{"formula": "bare NiAl(110)", "case": "Pt atom (in a molecule with no bond to the surface; bonded to 8 C) of intact adsorbed Pt(MeCp)Me3, coverage 1.08 per nm²", "xc": "PBEsol ΔSCF on r2SCAN+rVV10 geometries", "remark": "not checked against measurements; a charge-transfer final state, so the main line may lie higher; less sure for a transition metal in a compound", "core-level Pt 4f7/2 binding-energy shift (relative to Pt bonded to 8 C in gaseous Pt(MeCp)Me3, after adding the adsorbate-free surface's work function) [eV]": -0.71}
{"formula": "clean (111) surface of rhodium", "case": "Pt atom (bonded to 4 C, and to 3 Rh of the surface) of intact adsorbed Pt(MeCp)Me3, surface coverage 1.01 nm⁻²", "xc": "PBEsol ΔSCF on r2SCAN+rVV10 geometries", "remark": "not checked against measurements; partly dissociated, with a bond stretched by over 18%; less sure for a transition metal in a compound", "core-level Pt 4f7/2 binding-energy shift (relative to Pt bonded to 8 C in gaseous Pt(MeCp)Me3, after adding the adsorbate-free surface's work function) [eV]": -1.17}
{"formula": "F/a-Al2O3 at 7.2 F atoms nm⁻²", "case": "Pt atom (bonded to 8 C) of intact adsorbed Pt(MeCp)Me3, surface coverage 0.90 nm⁻²", "xc": "r2SCAN ΔSCF on r2SCAN+rVV10 geometries", "remark": "not checked against measurements; one small patch, and a learned potential made the glass; the surface is metastable, as it has a lower form; less sure for a transition metal in a compound", "core-level Pt 4f7/2 binding-energy shift (relative to Pt bonded to 8 C in gaseous Pt(MeCp)Me3) [eV]": 0.82, "initial-state part of the Pt 4f7/2 shift (relative to Pt bonded to 8 C in gaseous Pt(MeCp)Me3) [eV]": 1.56, "final-state (screening) part of the Pt 4f7/2 shift (relative to Pt bonded to 8 C in gaseous Pt(MeCp)Me3) [eV]": -0.74}